Calculated properties

| Crystal | Space group | Case | Theory | Remark | Result |
|---|---|---|---|---|---|
| Y2VAsO8 | I-4m2 | (100) surface, 7.1 Å film | DFT-HSE06 | - | surface energy 0.57 J m-2 |
| PbCdI4 | C2/m, no. 12 | two-dimensional crystal, N = 2 layers | r2SCAN+D3(BJ) | - | calculated VBM–CBM gap 2.60 eV |
| In2Al5GaTe4S4 | Cm, no. 8 | - | HSE06+D3 | - | average volume per atom 27.3 Å3/atom |
| CdSiP2 (cadmium silicon phosphide) | I-42d, no. 122 | Sb_Cd center, 1 out of 8 | r2SCAN+SOC | doubtful | substitutional energy 2.83 eV |
| ScNbB3 | Cmcm, no. 63 | (001) surface, 6.2 Å thick layer | DFT-r2SCAN | - | average nearest-neighbor distance 1.995 Å; film thickness t from the outermost nuclear positions 5.001 Å; shortest interatomic distance d_min 1.680 Å |
| MgPt3Ga3 | R-3, no. 148 | - | HISS | - | calculated VBM–CBM gap 0.00 eV |
| BaSnCuSe3 | P21/m, no. 11 | (010) surface, 8.3 Å thick layer | DFT-PBEsol | doubtful: the cells may differ in a second way, such as a distortion that only some of them made, so their differences needn't come from the stated change | surface energy 0.41 J m-2 |
| InAlSb2 | Cm | (010) surface, 8.4 Å film | DFT-PBEsol | - | surface energy 0.45 J m-2 |
| Ga2AlAs3 | P21 | neutral Ga-on-Al antisite, 72-atom cell, from the pure elements | r2SCAN+D3(BJ)-ATM | doubtful: it includes the strain energy of another functional's geometry | E_form 0.31 eV |
| LaNiSi2 | - | slab model of the (11-20) surface, film thickness ~8 Å, plane indexed on the ordered lattice, Y replacing the outermost La atoms | vdW-DF-cx | - | workfunction 3.97 eV |
| La2Ru2Al | Immm, no. 71 | (100) surface, 6.0 Å thick layer | rev-vdW-DF2 | doubtful: it includes the strain energy of another functional's geometry | surface energy 1.41 J m-2 |
| MnFe3PtNi3 | P4mm, no. 99 | (110) surface, 7.3 Å thick layer | DFT-r2SCAN | - | surface energy 2.20 J m-2 |
| Au5CuBi | P4/mmm, no. 123 | Ge_Bi center, 1 out of 4 | DFT-PBEsol | - | electronic DOS in a window of about ±0.4 eV centered on the Fermi energy 0.354 states/eV per atom |
| TiTa3Co7Cu | P3m1, no. 156 | Ni_Co center (next to 6 Co), 1 out of 21 | PET-OMat-S (machine-learned potential) | - | substitutional energy 0.06 eV |
| IrCo3Al4 | P4/mmm, no. 123 | Al_Co^{0} center (site 3 of 3), 32-atom supercell | DFT-PBEsol | - | average outward movement of the atoms coordinating the defect site 0.100 Å; largest displacement of a host atom 0.102 Å |
| WMo2O6 | P42/mnm, no. 136 | (001) surface, 16.2 Å thick layer | DFT-HSE06 | - | workfunction 3.72 eV |
| Y2Sb | Pnma, no. 62 | (010) surface, 8.6 Å thick layer | DFT-r2SCAN | - | electronic DOS in a window of about ±0.2 eV centered on the Fermi energy 1.188 states/eV per atom |
| MgCdSn2As4 | I-4, no. 82 | Zn_Cd center, 1 out of 8 | DFT-HSE06 | - | calculated largest energy gap near the Fermi level 0.874 eV; calculated gap between the highest occupied and lowest unoccupied levels 0.874 eV |
| Sc4HfPd5 | P4/mmm | - | DFT-PBEsol | - | B0 124 GPa |
| Ru4Co5 | I4/mmm, no. 139 | - | DFT-r2SCAN | doubtful | average nearest-neighbor distance 2.535 Å |
| Hf2TiMoC2N2 | C2 | - | PET-OMAD-S (machine-learned potential) | - | excess enthalpy over a mechanical mixture of Imm2 Ti3MoC2N2 and Imm2 Hf3MoC2N2 25.60 meV atom⁻¹ |
| ordered Hf2Se0.5S0.5 | P-6m2, no. 187 | O_i^{0} center, 24-atom supercell, elemental reference states | DFT-PBEsol | - | E_form -4.92 eV |
| BaMgBiH | P3m1, no. 156 | v_H^{0} center, 32-atom supercell | DFT-PBEsol | - | total spin moment ms of the cell 1 Bohr magnetons; max. atomic spin moment ms 0.105 Bohr magnetons |
| KAcSeTe | R3m, no. 160 | (11-20) surface, 9.3 Å thick layer | DFT-HSE06 | - | CBM depth below vacuum 2.05 eV |
| Mg7ZnO8 | P4/mmm | - | DFT-r2SCAN | - | calculated largest energy gap near the Fermi level 3.750 eV; calculated gap between the highest occupied and lowest unoccupied levels 3.750 eV |
| GaNbO4 (gallium niobate) | Pnc2, no. 30 | (110) surface, 8.5 Å thick layer | DFT-HSE06 | - | surface energy 1.12 J m-2 |
| AuCuTeSe3 | P21/m, no. 11 | Po_Te center, 1 out of 8 | DFT-r2SCAN | - | lattice constant a 4.752 Å; b-axis lattice constant 7.525 Å; c-axis length 8.303 Å; average of the 3 shortest interatomic distances from the doping site 2.743 Å; ΔV_atom/V_atom 0.331 % |
| Co8Sn | I4/mmm | - | r2SCAN+rVV10 | - | net magnetization 1.57 μB per atom |
| V8Sn | I4/mmm | (101) surface, 5.8 Å film | N12 | - | workfunction 3.46 eV |
| TaWS3Te | Cm, no. 8 | two-dimensional crystal, 1 layer thick | r2SCAN+D3(BJ) | - | average nearest-neighbor distance 2.473 Å; separation of the outermost nuclei along the surface normal 3.606 Å; lattice constant a 3.232 Å; b-axis lattice constant 5.809 Å |
| CaZr4Zn5 | P4/mmm, no. 123 | - | DFT-PBEsol | - | lowest zone-center optical phonon frequency (negative if imaginary) 53.02 cm^-1 |
| CaSeO3 (calcium selenite) | P21/c, no. 14 | In_Se center, 1 out of 8 | r2SCAN+D4 | - | substitutional energy 1.40 eV |